{"formula": "Ge(110) surface with all other surface sites capped by H", "case": "reaction SiH3CH3(g) → SiH3* + CH3* (dissociative adsorption) at two bonded surface atoms (bare Ge and bare Ge), 1.36 nm² cell", "xc": "transition-state theory on r²SCAN+rVV10", "remark": "this method missed its lab check on barriers", "log10 of the rate of crossing the barrier in s⁻¹ (from the gas at 1 Torr, per free site, 300 °C)": -9.9, "log10 of the rate of crossing the barrier in s⁻¹ (from the gas at 1 Torr, per free site, 400 °C)": -8.2, "log10 of the rate of crossing the barrier in s⁻¹ (from the gas at 1 Torr, per free site, 500 °C)": -6.9, "log10 of the rate constant of crossing the barrier in s⁻¹ (from the adsorbed state, 300 °C)": -2.7, "log10 of the rate constant of crossing the barrier in s⁻¹ (from the adsorbed state, 400 °C)": -0.6, "log10 of the rate constant of crossing the barrier in s⁻¹ (from the adsorbed state, 500 °C)": 1.0}
{"formula": "silicon (100) surface in the 2×1 reconstruction with one chlorine atom at each end of every dimer", "case": "etch step (*Si)2(*SiCl)SiCl + HCl(g) → (*Si)2SiCl2 + *SiHCl (HCl breaking the Si-Si dimer bond; biaxially strained by -2%), 1.14 nm² cell", "xc": "transition-state theory on RPBE//r²SCAN+rVV10", "remark": "r2SCAN+rVV10 missed its lab check on barriers", "log10 of the rate of crossing the barrier in s⁻¹ (from the gas at 1 Torr, per free site, 25 °C)": -39.1, "log10 of the rate of crossing the barrier in s⁻¹ (from the gas at 1 Torr, per free site, 250 °C)": -21.3, "log10 of the rate of crossing the barrier in s⁻¹ (from the gas at 1 Torr, per free site, 600 °C)": -11.7}
{"formula": "fluorinated (10-10)-oriented wurtzite ZnO, fluorine areal density 11.9×10¹⁴ cm⁻²", "case": "ligand transfer F* + SiCl2(CH3)2 → Cl* + SiFCl(CH3)2, which hands Cl to a top Zn atom (originally bonded to 4 F and 1 O), 1.34 nm² cell", "xc": "transition-state theory on RPBE//r²SCAN+rVV10", "remark": "r2SCAN+rVV10 missed its lab check on barriers; a higher saddle may lie on the way; the surface is metastable, as it has a lower form", "log10 of the rate of crossing the barrier in s⁻¹ (from the gas at 1 Torr, per free site, 150 °C)": -13.7, "log10 of the rate of crossing the barrier in s⁻¹ (from the gas at 1 Torr, per free site, 250 °C)": -11.0, "log10 of the rate of crossing the barrier in s⁻¹ (from the gas at 1 Torr, per free site, 350 °C)": -9.1}
{"formula": "a-Al2O3 (7.2 F/nm²)", "case": "etch step HCl(g) → Cl (on 1 Al) + H (on 1 O) (HCl splitting its H-Cl bond, starting over Al and O), 1.11 nm² cell", "xc": "transition-state theory on HSE06-D3(BJ)//r²SCAN+rVV10", "remark": "not checked against measurements; a lower path may exist; a surface atom is also pulled from its site; one patch of a glass that a learned potential made; the surface is metastable, as it has a lower form", "log10 of the rate of crossing the barrier in s⁻¹ (from the gas at 1 Torr, per free site, 250 °C)": 4.8, "log10 of the rate of crossing the barrier in s⁻¹ (from the gas at 1 Torr, per free site, 600 °C)": 4.0, "log10 of the rate constant of crossing the barrier in s⁻¹ (from the adsorbed state, 25 °C)": 6.1, "log10 of the rate constant of crossing the barrier in s⁻¹ (from the adsorbed state, 250 °C)": 9.1, "log10 of the rate constant of crossing the barrier in s⁻¹ (from the adsorbed state, 600 °C)": 10.7}
{"formula": "amorphous Si3N4 with 4.3 NH2 and 4.3 NH per nm²", "case": "etch step (*N)2(*NH)Si(NH2) + HF(g) → (*N)2(*NH)SiF + NH3(g) (HF replacing NH2), at the Si that starts bonded to N at 1.71, N at 1.71, N at 1.81 and N at 1.85 Å, whose 1.71 Å bond breaks, 1.16 nm² cell", "xc": "transition-state theory on rev-vdW-DF2//r²SCAN+rVV10", "remark": "r2SCAN+rVV10 missed its lab check on barriers; its edge-sharing tetrahedra may be unusually reactive; one patch of a glass that a learned potential made; one site of one small amorphous model; other bonds change too; the surface is metastable, as it has a lower form", "log10 of the rate of crossing the barrier in s⁻¹ (from the gas at 1 Torr, per free site, 25 °C)": -1.2, "log10 of the rate of crossing the barrier in s⁻¹ (from the gas at 1 Torr, per free site, 250 °C)": 0.2, "log10 of the rate of crossing the barrier in s⁻¹ (from the gas at 1 Torr, per free site, 600 °C)": 0.9}
{"formula": "α-cristobalite SiO2(101) slab terminated by 4.9 single Si–OH groups per nm² of surface", "case": "etch step (*O)3SiF + CH3F(g) → (*O)2SiF2 + *OCH3 (CH3F breaking the Si-O back bond), 1.63 nm² cell", "xc": "transition-state theory on HSE06-D3(BJ)//r²SCAN+rVV10 with a CCSD(T) cluster correction", "remark": "r2SCAN+rVV10 missed its lab check on barriers", "log10 of the rate of crossing the barrier in s⁻¹ (from the gas at 1 Torr, per free site, 25 °C)": -43.7, "log10 of the rate of crossing the barrier in s⁻¹ (from the gas at 1 Torr, per free site, 250 °C)": -24.1, "log10 of the rate of crossing the barrier in s⁻¹ (from the gas at 1 Torr, per free site, 600 °C)": -13.4, "log10 of the rate constant of crossing the barrier in s⁻¹ (from the adsorbed state, 25 °C)": -39.9, "log10 of the rate constant of crossing the barrier in s⁻¹ (from the adsorbed state, 250 °C)": -17.8, "log10 of the rate constant of crossing the barrier in s⁻¹ (from the adsorbed state, 600 °C)": -5.9}
{"formula": "clean Si(001)-2×1, with one Ge atom just under the site", "case": "reaction GeH4(g) → GeH3* + H* (dissociative adsorption) at the two atoms of one dimer (bare Si and bare Si), 2.36 nm² cell", "xc": "transition-state theory on r²SCAN+rVV10", "remark": "this method missed its lab check on barriers", "log10 of the rate of crossing the barrier in s⁻¹ (from the gas at 1 Torr, per free site, 400 °C)": 3.5, "log10 of the rate of crossing the barrier in s⁻¹ (from the gas at 1 Torr, per free site, 600 °C)": 3.4, "log10 of the rate of crossing the barrier in s⁻¹ (from the gas at 1 Torr, per free site, 800 °C)": 3.4, "log10 of the rate of crossing the barrier in s⁻¹ (from the gas at 1 Torr, per free site, 1000 °C)": 3.4, "log10 of the rate constant of crossing the barrier in s⁻¹ (from the adsorbed state, 400 °C)": 9.9, "log10 of the rate constant of crossing the barrier in s⁻¹ (from the adsorbed state, 600 °C)": 10.4}
{"formula": "otherwise H-covered diamond(001)-2×1", "case": "reaction C2H4(g) → C2H4* (addition to dangling bonds; one C atom bonds to the bare site) at a bare C atom, a neighbouring C bears H, 1.01 nm² cell", "xc": "transition-state theory on ωB97M-V//r²SCAN+rVV10 with a CCSD(T) cluster correction", "remark": "r2SCAN+rVV10 missed its lab check on barriers", "log10 of the rate of crossing the barrier in s⁻¹ (from the gas at 1 Torr, per free site, 700 °C)": 2.1, "log10 of the rate of crossing the barrier in s⁻¹ (from the gas at 1 Torr, per free site, 900 °C)": 2.3, "log10 of the rate of crossing the barrier in s⁻¹ (from the gas at 1 Torr, per free site, 1100 °C)": 2.4}
{"formula": "hydroxylated monoclinic HfO2(-111) surface with terminal and bridging OH densities of 2.3 and 2.3 nm⁻², respectively", "case": "reaction (O)2Hf(C5H5)(NMe2)* + H2O → (O)2Hf(C5H5)(OH)* + HNMe2 (co-reactant's ligand exchange; following O-H* + HfCp(NMe2)3 → O-Hf(C5H5)(NMe2)2* + HNMe2 and then O-H* + O-Hf(C5H5)(NMe2)2* → (O)2Hf(C5H5)(NMe2)* + HNMe2; the grafted Hf is bonded to three O of the surface), 1.31 nm² cell", "xc": "transition-state theory on rev-vdW-DF2//r²SCAN+rVV10", "remark": "r2SCAN+rVV10 missed its lab check on barriers; the barrier may be largely the molecule's release from another site", "log10 of the rate of crossing the barrier in s⁻¹ (from the gas at 1 Torr, per free site, 300 °C)": 4.1, "log10 of the rate of crossing the barrier in s⁻¹ (from the gas at 1 Torr, per free site, 400 °C)": 3.9, "log10 of the rate constant of crossing the barrier in s⁻¹ (from the adsorbed state, 100 °C)": 1.9, "log10 of the rate constant of crossing the barrier in s⁻¹ (from the adsorbed state, 200 °C)": 4.3, "log10 of the rate constant of crossing the barrier in s⁻¹ (from the adsorbed state, 300 °C)": 5.9, "log10 of the rate constant of crossing the barrier in s⁻¹ (from the adsorbed state, 400 °C)": 7.0}
{"formula": "H-covered GaN(0001)", "case": "reaction Al(CH3)3(g) + H* → Al(CH3)2* + CH4(g) (exchange with a surface group; the molecule's C atom bonds to the surface group's H atom, and the rest of the molecule stays on the surface) at a surface Ga atom, H on three top atoms in four, 1.05 nm² cell", "xc": "transition-state theory on RPBE//r²SCAN+rVV10", "remark": "not checked against measurements; other bonds change too", "log10 of the rate of crossing the barrier in s⁻¹ (from the gas at 1 Torr, per free site, 700 °C)": -8.7, "log10 of the rate of crossing the barrier in s⁻¹ (from the gas at 1 Torr, per free site, 900 °C)": -7.2, "log10 of the rate of crossing the barrier in s⁻¹ (from the gas at 1 Torr, per free site, 1100 °C)": -6.2}
{"formula": "clean In0.5Ga0.5P(110) surface", "case": "reaction AsH3(g) → AsH2* + H* (dissociative adsorption; AsH2 goes to the Ga atom and H to the P atom) at two bonded surface atoms (bare Ga and bare P), 1.36 nm² cell", "xc": "transition-state theory on ωB97M-V//r²SCAN+rVV10", "remark": "r2SCAN+rVV10 missed its lab check on barriers; one random arrangement of the alloy", "log10 of the rate of crossing the barrier in s⁻¹ (from the gas at 1 Torr, per free site, 400 °C)": -2.9, "log10 of the rate of crossing the barrier in s⁻¹ (from the gas at 1 Torr, per free site, 550 °C)": -1.8, "log10 of the rate of crossing the barrier in s⁻¹ (from the gas at 1 Torr, per free site, 700 °C)": -1.1, "log10 of the rate constant of crossing the barrier in s⁻¹ (from the adsorbed state, 400 °C)": 2.8, "log10 of the rate constant of crossing the barrier in s⁻¹ (from the adsorbed state, 550 °C)": 4.5, "log10 of the rate constant of crossing the barrier in s⁻¹ (from the adsorbed state, 700 °C)": 5.8}
{"formula": "hydroxylated monoclinic ZrO2(-111), with 4.5 bridging OH per nm²", "case": "reaction O-H* + InMe3 → O-InMe2* + CH4 (first ligand exchange), 1.33 nm² cell", "xc": "transition-state theory on r²SCAN+rVV10", "remark": "this method missed its lab check on barriers", "log10 of the rate of crossing the barrier in s⁻¹ (from the gas at 1 Torr, per free site, 400 °C)": 4.5, "log10 of the rate constant of crossing the barrier in s⁻¹ (from the adsorbed state, 100 °C)": 3.9, "log10 of the rate constant of crossing the barrier in s⁻¹ (from the adsorbed state, 200 °C)": 5.9, "log10 of the rate constant of crossing the barrier in s⁻¹ (from the adsorbed state, 300 °C)": 7.2, "log10 of the rate constant of crossing the barrier in s⁻¹ (from the adsorbed state, 400 °C)": 8.1}
{"formula": "W(110), with half a layer of O in threefold hollows (2×1)", "case": "etch step *W + *OH + HCl(g) → *W-Cl + H2O(g) (HCl turning OH into H2O; once the site has reacted with 1 HCl), 1.13 nm² cell", "xc": "transition-state theory on r²SCAN+rVV10", "remark": "not checked against measurements; a lower path may exist", "log10 of the rate of crossing the barrier in s⁻¹ (from the gas at 1 Torr, per free site, 25 °C)": 4.4, "log10 of the rate of crossing the barrier in s⁻¹ (from the gas at 1 Torr, per free site, 250 °C)": 3.6, "log10 of the rate of crossing the barrier in s⁻¹ (from the gas at 1 Torr, per free site, 600 °C)": 3.3, "log10 of the rate constant of crossing the barrier in s⁻¹ (from the adsorbed state, 25 °C)": 6.5, "log10 of the rate constant of crossing the barrier in s⁻¹ (from the adsorbed state, 250 °C)": 9.1, "log10 of the rate constant of crossing the barrier in s⁻¹ (from the adsorbed state, 600 °C)": 10.5}